Crystal	Space group	Theory	Result
RaGaAtO6	P312	r2SCAN meta-GGA	electrons per atom (filled shells, Ga 4s) 0.5; band centre from the valence band top (filled shells, Ga 4s) -5.11 eV; electrons per atom (filled shells, Ga 4p) 0.7; band centre from the valence band top (filled shells, Ga 4p) -3.18 eV; electrons per atom (filled shells, At 6p) 1.6; band centre from the valence band top (filled shells, At 6p) -4.96 eV
Y<sub>3</sub>Ag<sub>4</sub>Zn<sub>4</sub>	Immm, #71	r2SCAN meta-GGA	electrons per atom (filled shells, Y 4d) 2.4; band centre from the Fermi level (filled shells, Y 4d) -1.97 eV; electrons per atom (filled shells, Ag 4d) 9.8; band centre from the Fermi level (filled shells, Ag 4d) -5.14 eV; electrons per atom (filled shells, Zn 3d) 10; band centre from the Fermi level (filled shells, Zn 3d) -7.37 eV
Sc2Cu2Zn15	R-3m	r2SCAN meta-GGA	electrons per atom (filled shells, Sc 3d) 2.3; band centre from the Fermi level (filled shells, Sc 3d) -1.53 eV; electrons per atom (filled shells, Cu 3d) 9.8; band centre from the Fermi level (filled shells, Cu 3d) -3.05 eV; electrons per atom (filled shells, Zn 3d) 10; band centre from the Fermi level (filled shells, Zn 3d) -7.80 eV
C<sub>15</sub>H<sub>13</sub>MnN<sub>2</sub>O<sub>4</sub>	P-1, #2	r2SCAN+rVV10	electrons per atom (filled shells, C 2p) 2.6; band centre from the valence band top (filled shells, C 2p) -5.38 eV; electrons per atom (filled shells, O 2p) 4.4; band centre from the valence band top (filled shells, O 2p) -5.61 eV
Ti<sub>4</sub>NiIr	P4/mmm, #123	r2SCAN meta-GGA	electrons per atom (filled shells, Ti 3d) 2.9; band centre from the Fermi level (filled shells, Ti 3d) -1.67 eV; electrons per atom (filled shells, Ni 3d) 8.8; band centre from the Fermi level (filled shells, Ni 3d) -2.51 eV; electrons per atom (filled shells, Ir 5d) 8.0; band centre from the Fermi level (filled shells, Ir 5d) -3.72 eV
Ba10N5IBr4	R-3m	r2SCAN+rVV10	electrons per atom (filled shells, Ba 5p) 6.0; band centre from the valence band top (filled shells, Ba 5p) -12.65 eV; electrons per atom (filled shells, N 2p) 4.8; band centre from the valence band top (filled shells, N 2p) -0.51 eV; electrons per atom (filled shells, I 5p) 5.7; band centre from the valence band top (filled shells, I 5p) -3.32 eV
LaMg<sub>2</sub>In<sub>3</sub>	P6<sub>3</sub>/mmc, #194	r2SCAN meta-GGA	electrons per atom (filled shells, La 5d) 2.5; band centre from the Fermi level (filled shells, La 5d) -1.82 eV; electrons per atom (filled shells, La 4f) 0.1; band centre from the Fermi level (filled shells, La 4f) -1.00 eV; electrons per atom (filled shells, In 5s) 1.3; band centre from the Fermi level (filled shells, In 5s) -5.38 eV
C<sub>14</sub>H<sub>20</sub>Cl<sub>2</sub>N<sub>2</sub>Na<sub>2</sub>O<sub>7</sub>S<sub>2</sub>	C2, #5	r2SCAN+rVV10	electrons per atom (filled shells, C 2p) 2.9; band centre from the valence band top (filled shells, C 2p) -4.45 eV; electrons per atom (filled shells, O 2p) 4.9; band centre from the valence band top (filled shells, O 2p) -3.67 eV; electrons per atom (filled shells, N 2p) 3.7; band centre from the valence band top (filled shells, N 2p) -2.79 eV